DFT results

We ran transition-state theory on optB88-vdW//r2SCAN+rVV10 on HfCl4 adsorbed on a full inhibitor layer of bis(dimethylamino)dimethylsilane (bound by SiMe2(NMe2)2 + H* → SiC4H12N* + C2H7N; 2.1 per nm²), less one molecule per cell, on amorphous SiO2 with 4.1 OH per 100 Å² of surface (surface cell area 1.45 nm², p = 10 Pa) (remark: not checked against measurements; one patch of a glass that a learned potential made; the reference layer relaxed to a lower form; the slab has a lower form; with estimated vibrations) and found that its log10 of the equilibrium site occupancy (fraction of sites) by the intact molecule at 250 °C, neglecting reactions is -3.5.
We ran transition-state theory on r2SCAN+rVV10 on tricarbonyl(trimethylenemethane)ruthenium adsorbed on a full inhibitor layer of trichloro(propyl)silane (bound by Si(nPr)Cl3 → SiC3H7Cl2* + Cl*; 1.7 per nm²), less one molecule per cell, on clean TiN(100) surface (surface cell area 1.78 nm², p = 10 Pa) (remark: not checked against measurements; its electronic state is in doubt; with estimated vibrations) and found that its log10 of the equilibrium site occupancy (fraction of sites) by the intact molecule at 250 °C, neglecting reactions is -2.7.
We ran transition-state theory on rev-vdW-DF2//r2SCAN+rVV10 on trichloro(cyclopentadienyl)hafnium adsorbed on a full inhibitor layer of butanethiol (bound by BuSH → C4H9S* + ½ H2; 6.1 per nm²) on clean Cu(111) surface (surface cell area 1.48 nm², p = 10 Pa) (remark: not checked against measurements; with estimated vibrations) and found that its log10 of the equilibrium site occupancy (fraction of sites) by the intact molecule at 250 °C, neglecting reactions is -11.4.
We ran transition-state theory on HSE06-D3(BJ)//r2SCAN+rVV10 on dicarbonyl(cyclopentadienyl)(ethyl)ruthenium adsorbed on native copper oxide modeled as Cu2O(100) with 5.6 bridging OH nm⁻² (surface cell area 1.43 nm², p = 10 Pa) (remark: not checked against measurements) and found that its log10 of the equilibrium site occupancy (fraction of sites) by the intact molecule at 250 °C, neglecting reactions is -5.7.
When tetrakis(dimethylamido)hafnium adsorbed on a full inhibitor layer of 3-hexyne (bound by hexyne → C6H9* + H*; 2.6 per nm²) on clean (001) surface of C54-TiSi2 (surface cell area 1.57 nm², p = 10 Pa) is calculated with transition-state theory on rev-vdW-DF2//r2SCAN+rVV10 (remark: not checked against measurements; the slab has a lower form; with estimated vibrations), the log10 of the equilibrium site occupancy (fraction of sites) by the intact molecule at 250 °C, neglecting reactions is -10.9.
When bis(cyclopentadienyl)dihydridomolybdenum adsorbed on clean W(110) surface (surface cell area 1.13 nm², p = 10 Pa) is calculated with transition-state theory on optB88-vdW//r2SCAN+rVV10 (remark: not checked against measurements; the adsorbed molecule has a nearly broken bond), the log10 of the equilibrium site occupancy (fraction of sites) by the intact molecule at 250 °C, neglecting reactions is 0.0.
When MoO2Cl2 adsorbed on a full inhibitor layer of HCOOH (bound by HCOOH + OH* → CHO2* + H2O; 4.5 per nm²), less one molecule per cell, on amorphous Al2O3 with 7.2 OH per 100 Å² of surface (surface cell area 1.11 nm², p = 10 Pa) is calculated with transition-state theory on ωB97M-V//r2SCAN+rVV10 (remark: not checked against measurements; one patch of a glass that a learned potential made; the slab has a lower form; with estimated vibrations), the log10 of the equilibrium site occupancy (fraction of sites) by the intact molecule at 400 °C, neglecting reactions is -7.6.
When bis(ethylcyclopentadienyl)ruthenium adsorbed on a full inhibitor layer of hexanethiol (bound by HexSH → C6H13S* + ½ H2; 5.7 per nm²) on bare Ru(0001) (1.57 nm² cell, gas at 10 Pa) is calculated with transition-state theory on optB88-vdW//r2SCAN+rVV10 (remark: not checked against measurements; with estimated vibrations), the log10 of the equilibrium site occupancy (fraction of sites) by the intact molecule at 250 °C, neglecting reactions is -9.7.